Calculated properties

| formula | case | method | remark | result |
|---|---|---|---|---|
| m-ZrO2(-111) fluorinated to 18.0 F atoms/nm² | recoil ejection of F from the surface, fluorine at a depth of 0.86 Å from the slab's highest atom, attached through 2 F–Zr bonds, recoiling perpendicularly outward, 0 K, 1.33 nm² cell | RPBE on r²SCAN geometries | not checked against measurements | frozen-atom removal energy (to take neutral F far away with every atom frozen) 6.37 eV |
| bare In0.5Ga0.5As(110) | recoil ejection of As from the surface, kick along the outward normal to the As atom, which has 2 As-Ga and 1 As-In bonds to the surface and lies 0.18 Å below the highest atom, 1.46 nm² cell at 0 K | PBEsol on r²SCAN geometries | not checked against measurements | frozen-atom removal energy (to take neutral As far away with every atom frozen) 5.71 eV |
| hydroxylated monoclinic HfO2(001), with 7.6 bridging OH per nm², then modified (OH replaced by Br: 3.8 per nm²) | recoil ejection of Br from the surface, kick along the outward normal to the Br atom, which has 2 Br-Hf bonds to the surface and lies 0.87 Å below the highest atom, 1.06 nm² cell at 0 K | r²SCAN | not checked against measurements | frozen-atom removal energy (to take neutral Br far away with every atom frozen) 5.45 eV |
| pristine Al(110) after an uptake of 26.7 O atoms nm⁻² | recoil ejection of O from the surface, 0.90 nm² slab at 0 K, outermost O launched along the outward normal, 2 bonds to substrate Al | r²SCAN+rVV10 on r²SCAN geometries | the same calculation in r2SCAN missed its lab check on differences between elements' cohesive energies | frozen-atom removal energy (to take neutral O far away with every atom frozen) 9.01 eV |
| rearranged form of amorphous Al2O3 with OH, then modified (OH replaced by Cl: 5.4 per nm²) | recoil ejection of AlCl2 from the surface, kick along the outward normal to the group AlCl2 as a whole, which has 2 Al-O bonds to the surface and whose Al lies 1.77 Å below the highest atom, 1.11 nm² cell at 0 K | HSE06 on r²SCAN geometries | not checked against measurements; a learned potential made the glass | frozen-atom removal energy (to take neutral AlCl2 far away with every atom frozen) 7.95 eV |
| hydroxylated β-Ga2O3(010), with 5.8 terminal OH and 5.8 bridging OH per nm² | recoil ejection of H from the surface, outward normal impulse on an outermost hydrogen atom bound to 1 surface oxygen atom, 1.37 nm² simulation cell at 0 K | RPBE on r²SCAN geometries | not checked against measurements | frozen-atom removal energy (to take neutral H far away with every atom frozen) 5.22 eV |
| surface formed when 13.5 Br atoms per nm² are added to clean Si(100) with p(2×2) dimer buckling | recoil ejection of SiBr3 from the surface, recoil group: whole SiBr3, direction: outward normal, surface attachment: 1 Si-Si bond, depth of group's Si below highest atom: 2.04 Å, cell: 1.18 nm², temperature: 0 K | HSE06 on r²SCAN geometries | the same calculation in r2SCAN missed its lab check on differences between elements' cohesive energies | frozen-atom removal energy (to take neutral SiBr3 far away with every atom frozen) 2.30 eV |
| GaN(0001), with three F for every four top Ga atoms | recoil ejection of F from the surface, kick along the outward normal to the F atom, which has 2 F-Ga bonds to the surface and lies 0.50 Å below the highest atom, 1.05 nm² cell at 0 K | RPBE on r²SCAN geometries | not checked against measurements | frozen-atom removal energy (to take neutral F far away with every atom frozen) 5.40 eV |
| reconstructed NH2,NH-terminated amorphous Si3N4 after addition of HCl at 3.4 per nm² | recoil ejection of NH3 from the surface, entire NH3 fragment knocked perpendicularly away from the surface, initially held by 1 N–Si bond with its N atom 2.00 Å lower than the highest atom, lateral cell area 1.16 nm², 0 K | HSE06 on r²SCAN geometries | not checked against measurements; a learned potential made the glass | frozen-atom removal energy (to take neutral NH3 far away with every atom frozen) 3.59 eV |
| initially bare Mo(110), then modified (added H: 28.6 per nm²) | recoil ejection of H from the surface, kick along the outward normal to the H atom, which has 1 H-Mo bond to the surface and is outermost, 0.84 nm² cell at 0 K | r²SCAN+rVV10 on r²SCAN geometries | the same calculation in r2SCAN missed its lab check on differences between elements' cohesive energies | frozen-atom removal energy (to take neutral H far away with every atom frozen) 2.75 eV |
| pristine Cu(111) after an uptake of 1.5 S atoms nm⁻² | recoil ejection of CuS from the surface, kick along the outward normal to the group CuS as a whole with ligands that it shared with its neighbours, which has 9 Cu-Cu and 2 S-Cu bonds to the surface and whose Cu lies 1.60 Å below the highest atom, 0.66 nm² cell at 0 K | r²SCAN | this method missed its lab check on differences between elements' cohesive energies | frozen-atom removal energy (to take neutral CuS far away with every atom frozen) 6.23 eV |
| a-InGaZnO4 with OH (reconstructed), OH → Br at 3.4 nm⁻² | recoil ejection of Zn from the surface, Zn kicked along the outward surface normal, bonded by 3 Zn-O and 1 Zn-Br bonds, 1.80 Å beneath the topmost atom, 1.16 nm² supercell, T = 0 K | r²SCAN+rVV10 on r²SCAN geometries | not checked against measurements; a learned potential made the glass | frozen-atom removal energy (to take neutral Zn far away with every atom frozen) 7.62 eV |
| surface formed when 0.8 O atoms per nm² are added to clean Ge(100) with p(2×2) dimer buckling | recoil ejection of GeO from the surface, kick along the outward normal to the group GeO as a whole with ligands that it shared with its neighbours, which has 2 Ge-Ge and 1 O-Ge bonds to the surface and whose Ge lies 0.07 Å below the highest atom, 1.28 nm² cell at 0 K | r²SCAN | this method missed its lab check on differences between elements' cohesive energies | frozen-atom removal energy (to take neutral GeO far away with every atom frozen) 4.45 eV |
| bare (10-10) surface of wurtzite ZnO | recoil ejection of O from the surface, O on top of the slab, bound to the surface by 3 O-Zn bonds, kicked 50° off the outward normal along a random unobstructed azimuth, 1.34 nm² lateral cell, 0 K | r²SCAN | not checked against measurements | frozen-atom removal energy (to take neutral O far away with every atom frozen) 6.25 eV |
| monolayer of MoS2, then modified (S replaced by Cl: 8.6 per nm²) | recoil ejection of MoCl from the surface, kick along the outward normal to the group MoCl as a whole with ligands that it shared with its neighbours, which has 3 Mo-S, 2 Mo-Cl and 2 Cl-Mo bonds to the surface and whose Mo lies 1.97 Å below the highest atom, 1.40 nm² cell at 0 K | HSE06 on r²SCAN geometries | not checked against measurements | frozen-atom removal energy (to take neutral MoCl far away with every atom frozen) 8.46 eV |
| Si0.5Ge0.5(100)-(2×1), with one H on each dimer atom, then modified (H replaced by F: 6.5 per nm²) | recoil ejection of F from the surface, kick along the outward normal to the F atom, which has 1 F-Si bond to the surface and is outermost, 1.22 nm² cell at 0 K | r²SCAN | not checked against measurements | frozen-atom removal energy (to take neutral F far away with every atom frozen) 6.68 eV |